Calculated properties

When Ga6P2NAs3 [P31m] is calculated with DFT (r2SCAN), the E_f is -0.4 eV atom⁻¹.
We ran MACE-MPA-0 (machine-learned potential) on a neutral Al-on-Ga antisite (site 1 of 2) in GaAlP2 [R3m] (under -2.4% of biaxial strain in the (0001) plane ({111} on the underlying cubic axes), 32-atom cell, from the pure elements) and found that its energy of formation is -0.4 eV.
When the N(O) defect (site 2 of 2) in ZnFe2HfO6 [R3] (1 in 24) is calculated with r2SCAN+rVV10 (remark: doubtful: it includes the strain energy of another functional's geometry), the substitution energy is 4.4 eV.
When Mg3SSe2(11-20) [P3m1] (8.3 Å film) is calculated with rSCAN (remark: doubtful: it includes the strain energy of another functional's geometry), the surface energy is 0.5 J m-2.
We ran DFT-LDA on an atomically thin sheet of NbWSe4 [Pmmn] (2 layers) and found that its work function is 5.7 eV.
When the Mg(i)[0] defect in Mg6S5Se [P3m1] (36-atom cell, from the pure elements) is calculated with DFT (PBEsol), the energy of formation is 2.6 eV.
We ran vdW-DF on ordered Mg1.5Zn0.5Si0.5Ge0.5O4 [P3m1] and found that its computed E_g is 3.1 eV.
When ScNbSiGe(010) [Pmc21] (15.5 Å film) is calculated with DFT (PBEsol), the work function is 4.2 eV.
When CsCuCl2Br [Cmcm] is calculated with r2SCAN+D3(BJ)-ATM, the magnetic moment per atom is 0.2 μB/atom.
We ran DFT (PBEsol) on Mg3ZnSi4N8 [R-3m] (remark: doubtful: it includes the strain energy of another functional's geometry) and found that its E_f is -1.1 eV atom⁻¹.
We ran HSE06@PBE on a (001)-oriented film of HfO2 (hafnium oxide) (about 8 Å thick, with Zr for the outermost Hf) and found that its computed E_g is 4.9 eV.
We ran r2SCAN+rVV10 on fcc cobalt(110) (3.7 Å film) and found that its work function is 4.4 eV. Experimentally, Co (fcc, Fm-3m) has a work function of 5 eV.
When a (11-20) film of CaMg (about 7 Å thick ({110} on the underlying cubic axes)) is calculated with WC, the computed E_g is 0.0 eV.
When a neutral Cu-on-Sn antisite in Cu2AlSn [P-6m2] (32-atom cell, from the pure elements) is calculated with DFT (PBE) (remark: doubtful: it includes the strain energy of another functional's geometry), the energy of formation is 0.7 eV.
When an atomically thin sheet of α-tin selenide [Pnma] (2 layers) is calculated with rev-vdW-DF2 (remark: doubtful), the cleavage energy is 0.5 J m-2.
We ran PET-OMat-S (machine-learned potential) on B20-type manganese monogermanide(001) (4.8 Å film) and found that its surface energy is 1.1 J m-2.
We ran r2SCAN+D3(BJ)-ATM on NbCl4 (niobium tetrachloride) [C2/m] and found that its E_f is -1.6 eV atom⁻¹. Measurements on it find a formation enthalpy of -694.5 kJ/mol (298 K).
When NiFe [P4/mmm] is calculated with SevenNet-l3i5 (machine-learned potential), the cell volume per atom is 10 Å³/atom.
We ran HSE06@PBE on ordered Hf0.5Zr0.5Se2 [P21/m] and found that its computed E_g^dir is 1.134 eV.
We ran DFT (PBEsol) on the V(S)[0] defect in a sheet of WS2 (tungsten disulfide) (36-atom cell, W-rich) and found that its energy of formation is 1.7 eV.
We ran DFT (PBEsol) on the (001) surface of FeCo2 [Cmcm] (8.1 Å film) and found that its electronic density of states near the Fermi level (within about 0.2 eV) is 1.031 states/eV per atom, its electron spin polarization in an energy window around E_F is -57.77 % and its maximum spin magnetic moment on a single atom is 2.688 μ_B.
We ran r2SCAN+D3(BJ) on InAlO3 [R3m] and found that its computed maximum gap around the Fermi energy is 2.781 eV and its computed HOMO-LUMO gap is 2.781 eV.
When ordered In0.5Ga0.5S [R3m] is calculated with PBE+D3(BJ), the cell parameter a is 3.729 angstrom, the cell length c is 23.65 angstrom, the D_calc is 4.348 g cm⁻³, the mean nearest-neighbour distance is 2.445 angstrom and the avg. interlayer spacing is 7.884 angstrom.
When the Zr(Hf) defect in HfNbAlC [P-3m1] (1 in 8) is calculated with PET-OMat-S (machine-learned potential), the substitution energy is 0.1 eV.
We ran DFT (PBE) on β-potassium bismuth sulfide and found that its E_f is -0.8 eV atom⁻¹.
We ran r2SCAN+rVV10 on a sheet of Sn2S3Se [Cm] (1 layer) and found that its computed E_g^dir is 1.517 eV.
We ran DFT (PBE) on Te2As2S [C2/m] and found that its closest atom–atom distance is 2.480 angstrom.
When NaS2 (sodium tetrasulfide) [I-42d] is calculated with DFT (r2SCAN) (remark: doubtful: it includes the strain energy of another functional's geometry), the E_f is -0.7 eV atom⁻¹. Experiment gives it a formation enthalpy of -49.2 kcal/mol (298 K).
We ran hybrid DFT (HSE06) on TiGeN2O [Cc] and found that its computed E_g is 3.9 eV.
When rhombohedral K2Sn2O3 is calculated with DFT (r2SCAN), the E_f is -1.6 eV atom⁻¹.
When a (110)-oriented surface of NbP (niobium phosphide) [I41md] (7.0 Å film) is calculated with DFT (PBE), the work function is 3.9 eV.
When Sn substituting for Al (site 1 of 4) in Al4HfZrC5 [R3m] (1 in 12) is calculated with rev-vdW-DF2 (remark: doubtful: it includes the strain energy of another functional's geometry), the substitution energy is 2.6 eV.